First-principles data

Task: estimate the r2SCAN+rVV10 result for the reaction Si-N + HCl → Si-Cl + H-N of one molecule with one Si-N bond in Si-rich hydrogenated amorphous silicon nitride (a-SiN:H, 13 at.% H, Si52N56H16 supercell) (at one 1.73 Å bond picked as typical, with the attacked Si bonded to 1 H, 2 N and 1 Si, and the leaving N to 3 Si at angles of 108° and 127° to the bond, in the product) (remark: the glass is a bond-switching model; the attacked bond doesn't fully break).
Answer: distance from the attacked Si to the leaving N 2.06 Å, distance from the attacked Si to the molecule's Cl 2.15 Å, distance from the molecule's Cl to the transferred H 3.71 Å and distance from the leaving N to the transferred H 1.03 Å

Q: What does r2SCAN+rVV10 give for the reaction Si-N + H2 → Si-H + H-N of one molecule with one Si-N bond in amorphous-phase Si4O5N2 (transition state (‡), representative 1.73 Å Si–N bond, Si with 2 O and 2 N, departing N with 3 Si at 131° and 131° to the bond) (remark: a learned potential made the glass; the attacked bond doesn't fully break; a higher saddle may lie on the way)?
A: The distance from the attacked Si to the leaving N is 1.89 Å, the distance from the attacked Si to the molecule's attacking H is 1.68 Å, the distance from the molecule's attacking H to the transferred H is 1.28 Å and the distance from the leaving N to the transferred H is 1.13 Å.